DFT results

| formula | space group | case | functional | result |
|---|---|---|---|---|
| MgZnO₂ | P3m1 | +4.5% uniaxial strain along [0001], other dimensions held | DFT-r2SCAN | mean distance to the nearest neighbour 1.997 Å; shortest distance from Zn to its first shell of neighbours 2.010 Å; longest distance from Zn to its first shell of neighbours 2.014 Å |
| SrCaAgBi | F-43m | on the lattice of SrCaAgSb | DFT-r2SCAN | mean distance to the nearest neighbour 3.354 Å; mean distance from the Bi site to its 8 nearest neighbours 3.354 Å |
| Ag₂Cu₂InSn | I4mm | on the lattice of Pd2Cu2InSn | DFT-r2SCAN | mean distance to the nearest neighbour 2.643 Å; mean distance from the Ag site to its 9 nearest neighbours 2.685 Å |
| NiCuZnAl | F-43m | on the lattice of PdCuZnAl | DFT-r2SCAN | mean distance to the nearest neighbour 2.595 Å; mean distance from the Ni site to its 8 nearest neighbours 2.595 Å |